## Sc$_6$Ge$_2$PS$_3$ (space group C2/m), neutral vacant Ge site, 36-atom supercell, referenced to the pure elements
r2SCAN meta-GGA results
formation enthalpy: 2.16 eV

## Ta2NbW4 (space group Cm), neutral W-on-Ta antisite (14-fold site), 28-atom cell, from the pure elements
HSE06 hybrid DFT results
remark: doubtful: it includes the strain energy of another functional's geometry
formation enthalpy: -0.15 eV

## MgScPdNi (space group F$\bar{4}$3m), neutral Pd antisite on the Sc site, 32-atom supercell, referenced to the pure elements
DFT (PBEsol) results
formation enthalpy: 0.90 eV

## Cd3ZnSe2Te2 (space group Pmm2), neutral Cd-on-Zn antisite, 32-atom cell, from the pure elements
r2SCAN meta-GGA results
formation enthalpy: -0.02 eV

## Sc$_2$HfPt$_9$ (space group P4/mmm), neutral Hf antisite on the Sc site, 24-atom supercell, referenced to the pure elements
r2SCAN-L results
remark: doubtful: it includes the strain energy of another functional's geometry
formation enthalpy: -0.23 eV

## TaMo$_7$ (space group P4/mmm), neutral interstitial C, supercell of 32 atoms, under tantalum-rich conditions
PET-MAD-S 1.6 (machine-learned potential) results
formation enthalpy: 0.76 eV

## In$_3$Ga$_3$P$_4$As$_2$ (space group Pmm2), neutral P antisite on the As site (next to 4 In), 24-atom supercell, referenced to the pure elements
HSE06 hybrid DFT results
remark: doubtful: it includes the strain energy of another functional's geometry
formation enthalpy: -0.05 eV

## YScN$_2$ (space group Pmmm), neutral vacant Sc site (site 2 of 2), 24-atom supercell, referenced to the pure elements
MACE-MPA-0+D3(BJ) (machine-learned potential) results
formation enthalpy: 9.42 eV

## ordered W$_{0.875}$Mo$_{0.125}$ (space group R$\bar{3}$m), neutral Mo antisite on the W site (site 1 of 3), supercell of 32 atoms, under tungsten-rich conditions
r2SCAN+SOC results
remark: doubtful: it includes the strain energy of another functional's geometry
formation enthalpy: -0.03 eV

## BeSe (space group P4/nmm), neutral interstitial H, supercell of 64 atoms, under selenium-rich conditions
r2SCAN+rVV10 results
remark: doubtful: it includes the strain energy of another functional's geometry
formation enthalpy: 2.36 eV

## TiNb2Ge2 (space group P4/mbm), neutral Ti vacancy, 30-atom cell, from the pure elements
WC results
remark: doubtful: it includes the strain energy of another functional's geometry
formation enthalpy: 3.08 eV

## V$_3$Mn (space group Pm$\bar{3}$n), neutral vacant vanadium site, supercell of 32 atoms, under vanadium-rich conditions
SevenNet-l3i5 (machine-learned potential) results
formation enthalpy: 2.65 eV

## Ti$_2$Pt$_9$Ge (space group P4/mmm), neutral Ti antisite on the Pt site (site 2 of 4), 24-atom supercell, referenced to the pure elements
DFT-LDA results
remark: doubtful: it includes the strain energy of another functional's geometry
formation enthalpy: -0.07 eV

## Ba$_2$Zn$_2$AsSbF$_2$ (space group P4mm), neutral vacant Zn site, 32-atom supercell, referenced to the pure elements
DFT-LDA results
remark: doubtful: it includes the strain energy of another functional's geometry
formation enthalpy: 1.13 eV

## NbTi$_2$C$_3$ (space group P$\bar{3}$m1), neutral interstitial H, 24-atom supercell, referenced to the pure elements
BLYP results
remark: doubtful: it includes the strain energy of another functional's geometry
formation enthalpy: 1.45 eV

## Ga4Al3As6Sb (space group Cm), neutral As-on-Al antisite (site 1 of 3), 56-atom cell, from the pure elements
mBEEF results
remark: doubtful: it includes the strain energy of another functional's geometry
formation enthalpy: 2.44 eV

## MgRh$_2$Ni (space group I$\bar{4}$m2), neutral Mg antisite on the Ni site, 32-atom supercell, referenced to the pure elements
HSE06 hybrid DFT results
remark: doubtful: it includes the strain energy of another functional's geometry
formation enthalpy: -0.42 eV

## Ga$_3$Al$_4$P$_7$ (space group R3), neutral vacant Ga site, 28-atom supercell, referenced to the pure elements
DFT (PBEsol) results
remark: doubtful
formation enthalpy: 4.74 eV

## ZrVO$_4$F (space group C2/m), neutral vacant F site, 28-atom supercell, referenced to the pure elements
MS-B86bl results
remark: doubtful: it includes the strain energy of another functional's geometry
formation enthalpy: 3.56 eV

## Pt$_9$AgCu$_2$ (space group P4/mmm), neutral vacant Pt site (site 4 of 4), 48-atom supercell, referenced to the pure elements
r2SCAN meta-GGA results
formation enthalpy: 1.24 eV

## K2NaCdF6 (space group I4/m), neutral F vacancy (4-fold site), 30-atom cell, from the pure elements
r2SCAN meta-GGA results
formation enthalpy: 0.58 eV

## TiSnTaS$_6$ (space group Cm), neutral Sn interstitial, 27-atom supercell, referenced to the pure elements
optB88-vdW results
remark: doubtful: it includes the strain energy of another functional's geometry
formation enthalpy: 1.52 eV

## Li$_3$BiO$_4$ (space group P2/c), neutral vacant Li site (site 2 of 3), 32-atom supercell, referenced to the pure elements
DFT-LDA results
remark: doubtful: it includes the strain energy of another functional's geometry
formation enthalpy: 5.21 eV

## Pd$_{13}$Tl$_9$ (space group P$\bar{3}$m1), neutral vacant Pd site (site 4 of 4), supercell of 44 atoms, under thallium-rich conditions
r2SCAN meta-GGA results
formation enthalpy: 0.00 eV